## HO–Si–O–Si–OH dimers at −1% strain
VASP (PBE, half hole) results
oxygen 1s binding-energy shift ΔE_B: 0.86 eV

## H–Si(O)(O)–O–Si–CH3 dimer under +0.5% strain
Quantum ESPRESSO (PBE, equivalent core) results
oxygen 1s binding-energy shift ΔE_B: -0.03 eV
right-atom Si 2p BE shift: 1.41 eV

## surface with HO–Si(O)–NH–Si–H dimers
Quantum ESPRESSO (PBE, equivalent core) results
oxygen 1s binding-energy shift ΔE_B: 0.46 eV
left-atom Si 2p core level shift: 2.01 eV
right-atom Si 2p BE shift: 0.96 eV

## H–Si–NH–Si–OH dimers
VASP (PBE, initial state) results
oxygen 1s binding-energy shift ΔE_B: 0.07 eV
left-atom Si 2p core level shift: 0.20 eV

## H3CO–Si(CH2)–O–Si(O)(O)–F dimer under +2% strain
r²SCAN ΔSCF with a full core hole results
oxygen 1s binding-energy shift ΔE_B: 0.02 eV
right-atom Si 2p BE shift: 3.86 eV

## H–Si–CH2–Si–OCH3 dimers at +1.5% strain
Quantum ESPRESSO (PBE, equivalent core) results
oxygen 1s binding-energy shift ΔE_B: 0.02 eV
left-atom Si 2p core level shift: 0.47 eV

## F–Si(O)(O)–O–Si(O)–CH3 dimer under +1% strain
VASP (PBE, half hole) results
oxygen 1s binding-energy shift ΔE_B: -0.14 eV
right-atom Si 2p BE shift: 1.62 eV

## HO–Si–NH–Si(NH)–OCH3 surface dimer under −1% strain
VASP (PBE, initial state) results
oxygen 1s binding-energy shift ΔE_B: -0.24 eV
right-atom Si 2p BE shift: 0.78 eV

## oxygen-bridged silicon dimer functionalized with H3C– (left) and –OH (right)
Quantum ESPRESSO (PBE, equivalent core) results
oxygen 1s binding-energy shift ΔE_B: 0.42 eV
left-atom Si 2p core level shift: 1.29 eV

## H2N–Si–CH2–Si(O)–H dimers at +1.5% strain
VASP (PBE, initial state) results
oxygen 1s binding-energy shift ΔE_B: -0.31 eV
nitrogen 1s binding-energy shift ΔE_B: -0.49 eV
left-atom Si 2p core level shift: 0.02 eV
right-atom Si 2p BE shift: 0.11 eV

## surface with F-Si-O-Si-H dimer units
r²SCAN ΔSCF with a full core hole results
oxygen 1s binding-energy shift ΔE_B: -0.70 eV
left-atom Si 2p core level shift: 1.82 eV
right-atom Si 2p BE shift: 1.08 eV

## HO–Si(NH)–O–Si–OH dimer configuration under an applied strain of −1%
VASP (PBE, initial state) results
oxygen 1s binding-energy shift ΔE_B: 0.32 eV
left-atom Si 2p core level shift: 0.95 eV
right-atom Si 2p BE shift: 0.94 eV

## Cl–Si–O–Si(O)–H dimer structure
Quantum ESPRESSO (PBE, equivalent core) results
oxygen 1s binding-energy shift ΔE_B: -0.43 eV
left-atom Si 2p core level shift: 1.77 eV

## sulfur-bridged silicon dimer functionalized with H3C– (left) and –OCH3 (right)
r²SCAN ΔSCF with a full core hole results
oxygen 1s binding-energy shift ΔE_B: -0.26 eV
left-atom Si 2p core level shift: 0.80 eV
right-atom Si 2p BE shift: 1.29 eV

## H3C–Si(O)(O)–O–Si–SH dimer configuration under an applied strain of +1%
r²SCAN ΔSCF with a full core hole results
oxygen 1s binding-energy shift ΔE_B: -0.59 eV
left-atom Si 2p core level shift: 2.85 eV
right-atom Si 2p BE shift: 1.48 eV

## Cl–Si–O–Si–Cl dimers at −1% strain
Quantum ESPRESSO (PBE, equivalent core) results
oxygen 1s binding-energy shift ΔE_B: -0.70 eV
left-atom Si 2p core level shift: 1.69 eV

## surface of H2P–Si–Si(O)(O)–OH dimers
VASP (PBE, half hole) results
oxygen 1s binding-energy shift ΔE_B: 0.69 eV
left-atom Si 2p core level shift: 0.46 eV
right-atom Si 2p BE shift: 2.88 eV

## +1.5%-strained H2N–Si–CH2–Si(O)(O)–Br dimer structure
Quantum ESPRESSO (PBE, equivalent core) results
oxygen 1s binding-energy shift ΔE_B: -0.07 eV
right-atom Si 2p BE shift: 2.66 eV

## surface of HO–Si(O)(O)–Si–NH2 dimers at a strain of +0.5%
VASP (PBE, half hole) results
oxygen 1s binding-energy shift ΔE_B: 0.81 eV
left-atom Si 2p core level shift: 2.78 eV

## HO–Si–S–Si(O)–OH surface dimer
VASP (PBE, initial state) results
oxygen 1s binding-energy shift ΔE_B: 0.04 eV
left-atom Si 2p core level shift: 1.01 eV
right-atom Si 2p BE shift: 0.78 eV

## H3CO–Si(NH)(O)–S–Si–H surface dimer under +1.5% strain
Quantum ESPRESSO (PBE, equivalent core) results
oxygen 1s binding-energy shift ΔE_B: 0.44 eV
left-atom Si 2p core level shift: 3.21 eV

## F–Si(O)–O–Si–OH dimers
Quantum ESPRESSO (PBE, equivalent core) results
oxygen 1s binding-energy shift ΔE_B: 0.18 eV
left-atom Si 2p core level shift: 2.45 eV
right-atom Si 2p BE shift: 1.76 eV

## H3C–Si–O–Si(NH)–OCH3 dimers at −1% strain
VASP (PBE, half hole) results
oxygen 1s binding-energy shift ΔE_B: 0.59 eV
left-atom Si 2p core level shift: 1.29 eV

## O-bridged dimer of Br-terminated Si (left) and NH2-terminated Si(NH) (right)
Quantum ESPRESSO (PBE, equivalent core) results
oxygen 1s binding-energy shift ΔE_B: -0.44 eV
left-atom Si 2p core level shift: 1.52 eV